Computed values

formula & symmetry & case & theory & defect formation enthalpy ΔH$_{f}$ [eV] \\
\hline
hexagonal LaCo$_{3}$Ga$_{2}$ & P6/mmm & V$_{\mathrm{La}}$[0], 1a position, fractional coordinates 0, 0, 0, lanthanum-rich environment & r2SCAN & 2.19 \\